compound, symmetry, system, functional, remark, result
triclinic Fe2Si8As3P5, P1, -, r2SCAN+rVV10, -, optical transition energy (median) 4.015 eV
Pb4SnS5, C2/m, "P substituting for S (next to 5 Pb and 1 Sn), 1 in 15", DFT (PBEsol), doubtful, substitutional energy 1.20 eV
MgCd2SeTe2, P3m1, "neutral Mg vacancy (next to 3 Se and 1 Te), 36-atom cell, from the pure elements", DFT (PBEsol), -, E_f 4.18 eV
(100) orthorhombic Zr3SiO surface, Cmcm, 7.0 Å film, DFT (PBEsol), -, N(E) within ~0.2 eV of E_F 0.753 states/eV per atom
rhombohedral Cu2Cr3AsS8, R-3m, "neutral S vacancy (V_S) (next to 3 Cr and 1 Cu), 28-atom cell", PBEsol+DMFT, -, maximum dynamically screened moment of a d shell in the paramagnetic state 2.929 μ_B; largest instantaneous d-shell moment m_inst 3.240 μ_B
(110) cubic Rb2LiAlH6 surface, Fm-3m, 11.3 Å film, PBEsol+D3(BJ), -, calculated E_gap 2.12 eV
rhombohedral CsBeBr3, R3m, "neutral Br vacancy (V_Br), 35-atom cell", RS-DDH, -, calculated occupied-unoccupied gap 3.781 eV; net spin magnetisation per cell 1 μ_B; maximum site-projected spin moment 0.166 μ_B
monoclinic La2TaNbO8, C2, "neutral native Ta interstitial (Ta_i), 24-atom cell, from the pure elements", DFT (r2SCAN), -, E_f 4.18 eV
D03 V3Al, -, "neutral vanadium vacancy (Vac_V) (next to 8 V), 32-atom cell", DFT (r2SCAN), "doubtful: the average over energy may be far from the value at the Fermi level itself, and can even change the other way", N(E) within ~0.4 eV of E_F 0.953 states/eV per atom
trigonal Nb5MoN6, P-31m, -, v2-sregTM, -, N(E) within ~0.4 eV of E_F 0.350 states/eV per atom
NiCuAl, I4mm, "(110) surface, 4.1 Å film", DFT (PBEsol), -, workfunction 4.69 eV
monoclinic SrVP2O8, C2/m, "N substituting for O (N_O) (site 2 of 3), 1 in 24", hybrid DFT (HSE06), doubtful: it includes the strain energy of another functional's geometry, substitutional energy 6.17 eV
MgYPdAu, F-43m, "(110) surface, 11.9 Å film", WC, doubtful: it includes the strain energy of another functional's geometry, surface energy per unit area 1.10 J/m^2
tetragonal La2Au3ZnGa4, P-4m2, "neutral Au vacancy (V_Au) (4-fold site), 30-atom cell", HISS, -, N(E) within ~0.4 eV of E_F 0.376 states/eV per atom
Sc4In3N7, Immm, -, hybrid DFT (HSE06), -, calculated largest gap near E_F 2.589 eV; calculated occupied-unoccupied gap 2.589 eV
Bi3Te4, -, "I substituting for Te (6-fold site) in a sheet, 6.25% I", vdW-DF-C09, -, workfunction 4.45 eV